First-principles data

[mBJ] high-temperature hexagonal Al₂BaO₄, (0001)-plane biaxial strain: +2.4%, cell clamped out of plane: calculated band gap = 6.2 eV; vs lab value: unstrained Al2BaO4 (P63): band gap 5.8 eV (approximate)
[r²SCAN] CdCl₂H₈N₄ (#12): calculated band gap = 4.9 eV
[TASK] O₅Pb₃Si (#140): calculated band gap = 3.0 eV
[LDA] C7H5P (Pc), at 0.5 GPa: calculated band gap = 2.7 eV
[GGA-PBEsol] Cs2CuAuCl6 (I4/mmm) (remark: doubtful): calculated band gap = 0.3 eV
[GGA-PBEsol] Ge₄Sc₈Se₃Te (#166), with the lattice vectors of Sc₈Si₄TeSe₃: calculated band gap = 0.0 eV
[DD-RSH-CAM] C₂Mg (#136), (001) plane strained biaxially by +1.6%: calculated band gap = 4.8 eV
[r2SCAN0] BrC₂CsN₂Pd (#139), at p = 8 GPa: calculated band gap = 2.7 eV